DFT results

- CuInZrSeS2 (space group Cmcm), electrons as charge carriers: r2SCAN+SOC (remark: The undoped crystal's own electrons and holes change the coefficient by 10 μV/K or more up to 10¹⁸ per cm³ at 600 K and up to 10¹⁹ at 900 K, and the second set's often at heavier doping and lower temperature too. Those values hang on the gap, and on giving electrons and holes the same relaxation time. r2SCAN usually makes a gap too narrow. HSE06 gives these bands a gap of 1.06 eV) (PF/τ)_max (300 K) 18 ×10¹⁰ W/(m K² s), (PF/τ)_max (600 K) 42 ×10¹⁰ W/(m K² s), (PF/τ)_max (900 K) 59 ×10¹⁰ W/(m K² s)